Compound, Symmetry, Theory, Average interband ε₂ between 800 and 2500 nm
Ca2CuGe3, Fmmm, r²SCAN, 14